compound  method  remark  r_max(Al–H), adsorbate-internal bonds [angstrom]
AlH3Cl on Al/Cu-terminated θ-CuAl2(101)  rev-vdW-DF2  some starts fell apart, so it may be short-lived  1.77